Computed values

amorphous HfO2 film surface with an areal OH density of 6.7/nm², reaction acetone → acetone* (bound by its C and its O), in-plane cell area 1.19 nm², pressure of the gas 10 Pa
functional: transition-state theory on r2SCAN+rVV10
remark: this method missed its lab check on sticking probabilities; one patch of a glass that a learned potential made; the product can fall back, so it assumes a further step that takes 1 s; with estimated vibrations
log₁₀ of the net reaction rate per surface site (s⁻¹) at 150 °C, side reactions ignored: -8.7
log₁₀ of the net reaction rate per surface site (s⁻¹) at 250 °C, side reactions ignored: -10.0
log₁₀ of the net reaction rate per surface site (s⁻¹) at 350 °C, side reactions ignored: -10.8
log₁₀ of the net reaction rate per surface site (s⁻¹) at 450 °C, side reactions ignored: -11.5

clean TiN(100), reaction Ru(tmm)(CO)3 → Ru(tmm)(CO)2* + CO* (Ru(tmm)(CO)3 = tricarbonyl(trimethylenemethane)ruthenium) at a full inhibitor layer of phenol (bound by phenol → C6H5O* + ½ H2; 5.6 per nm²), less one molecule per cell,, in-plane cell area 1.78 nm², pressure of the gas 10 Pa
functional: transition-state theory on rev-vdW-DF2//r2SCAN+rVV10
remark: not checked against measurements; from a constrained structure, not a true saddle; the final products' energy is unknown; with estimated vibrations
log₁₀ of the net reaction rate per surface site (s⁻¹) at 150 °C, side reactions ignored: -50.1
log₁₀ of the net reaction rate per surface site (s⁻¹) at 250 °C, side reactions ignored: -41.0
log₁₀ of the net reaction rate per surface site (s⁻¹) at 350 °C, side reactions ignored: -34.7

amorphous SiO2 with 4.1 OH per nm², reaction O-H* + Ru(EtCp)2 → O-Ru(EtCp)* + EtCpH (Ru(EtCp)2 = bis(ethylcyclopentadienyl)ruthenium) at a full inhibitor layer of (dimethylamino)dimethyl(octyl)silane (bound by SiMe2(nOct)(NMe2) + H* → SiC10H23* + C2H7N; 2.8 per nm²), 1.45 nm² cell, gas at 10 Pa
functional: transition-state theory on HSE06-D3(BJ)//r2SCAN+rVV10
remark: not checked against measurements; from a constrained structure, not a true saddle; one patch of a glass that a learned potential made; the final products' energy is unknown; the slab has a lower form; with estimated vibrations
log₁₀ of the net reaction rate per surface site (s⁻¹) at 150 °C, side reactions ignored: -87.4
log₁₀ of the net reaction rate per surface site (s⁻¹) at 250 °C, side reactions ignored: -71.4
log₁₀ of the net reaction rate per surface site (s⁻¹) at 350 °C, side reactions ignored: -60.4

bare Mo(110) surface, reaction Mo(CO)6 → Mo(CO)5* + CO* at a full inhibitor layer of butanethiol (bound by BuSH → C4H9S* + ½ H2; 5.9 per nm²), less one molecule per cell,, in-plane cell area 1.54 nm², pressure of the gas 10 Pa
functional: transition-state theory on rev-vdW-DF2//r2SCAN+rVV10
remark: not checked against measurements; from a constrained structure, not a true saddle; the inhibitors move aside, over an unknown barrier; the top may be a constrained point on the way into the layer; the top of the way in, as none of the reaction's own was located; with estimated vibrations
log₁₀ of the net reaction rate per surface site (s⁻¹) at 150 °C, side reactions ignored: -18.7
log₁₀ of the net reaction rate per surface site (s⁻¹) at 250 °C, side reactions ignored: -15.2
log₁₀ of the net reaction rate per surface site (s⁻¹) at 350 °C, side reactions ignored: -12.8

bare Cu(111) surface, reaction Ir(MeCp)(chd) → C12H14Ir* + H* (by C-H scission; Ir(MeCp)(chd) = (1,3-cyclohexadiene)(methylcyclopentadienyl)iridium), in-plane cell area 0.88 nm², pressure of the gas 10 Pa
functional: transition-state theory on optB88-vdW//r2SCAN+rVV10
remark: r2SCAN+rVV10 missed its lab check on sticking probabilities; assumes that the H is carried off; with estimated vibrations
log₁₀ of the net reaction rate per surface site (s⁻¹) at 150 °C, side reactions ignored: -3.7
log₁₀ of the net reaction rate per surface site (s⁻¹) at 250 °C, side reactions ignored: -3.2
log₁₀ of the net reaction rate per surface site (s⁻¹) at 350 °C, side reactions ignored: -2.8
log₁₀ of the net reaction rate per surface site (s⁻¹) at 450 °C, side reactions ignored: -2.5

bare Ru(0001) surface, reaction Ta(NtBu)(NMe2)3 → C10H26N4Ta* + H* (by C-H scission; Ta(NtBu)(NMe2)3 = (tert-butylimido)tris(dimethylamido)tantalum) at a full inhibitor layer of butanethiol (bound by BuSH → C4H9S* + ½ H2; 5.7 per nm²), less one molecule per cell,, in-plane cell area 1.57 nm², pressure of the gas 10 Pa
functional: transition-state theory on optB88-vdW//r2SCAN+rVV10
remark: not checked against measurements; an unconfirmed saddle; assumes that the H is carried off; with estimated vibrations
log₁₀ of the net reaction rate per surface site (s⁻¹) at 150 °C, side reactions ignored: -22.6
log₁₀ of the net reaction rate per surface site (s⁻¹) at 250 °C, side reactions ignored: -19.6
log₁₀ of the net reaction rate per surface site (s⁻¹) at 350 °C, side reactions ignored: -17.6

Si(110) surface with each topmost Si atom capped by one hydrogen atom, reaction Si-H* + MoOCl4 → Si-Cl* + MoHOCl3, in-plane cell area 1.25 nm², pressure of the gas 10 Pa
functional: transition-state theory on rev-vdW-DF2//r2SCAN+rVV10
remark: this method missed its lab check on sticking probabilities; an electron probably moves on adsorption; the path was followed in a higher electronic state; with estimated vibrations
log₁₀ of the net reaction rate per surface site (s⁻¹) at 150 °C, side reactions ignored: -9.4
log₁₀ of the net reaction rate per surface site (s⁻¹) at 250 °C, side reactions ignored: -7.7
log₁₀ of the net reaction rate per surface site (s⁻¹) at 350 °C, side reactions ignored: -6.5
log₁₀ of the net reaction rate per surface site (s⁻¹) at 450 °C, side reactions ignored: -5.7

amorphous Ta2O5 with 4.7 OH per nm², carrying the product of Ru(chd)(CO)3 → Ru(chd)(CO)2* + CO, reaction Ru(chd)(CO)2* + H2 → RuH(CO)2(chd·H)* (and then RuC8H10O2 leaves to the gas), 1.27 nm² cell, gas at 10 Pa
functional: transition-state theory on ωB97M-V//r2SCAN+rVV10
remark: not checked against measurements; a higher saddle may lie on the way; a lower path may exist; an upper limit; one patch of a glass that a learned potential made; the precursor's own reaction is doubtful; the saddle may be that of another motion; the slab has a lower form
log₁₀ of the net reaction rate per surface site (s⁻¹) at 150 °C, side reactions ignored: -5.8
log₁₀ of the net reaction rate per surface site (s⁻¹) at 250 °C, side reactions ignored: -4.0
log₁₀ of the net reaction rate per surface site (s⁻¹) at 350 °C, side reactions ignored: -2.7
log₁₀ of the net reaction rate per surface site (s⁻¹) at 450 °C, side reactions ignored: -1.8